Calculated properties

[GFN1-xTB (tight binding)] GeSi₅ in I-4m2, #119, under uniaxial strain of -2% in the [110] direction: volume = 22 Å³/atom
[PET-OMat-S (machine-learned potential)] TiIrCoGe in I-4m2, +1% uniaxial strain along [001] (remark: without LO-TO splitting): highest zone-center phonon = 276 cm-1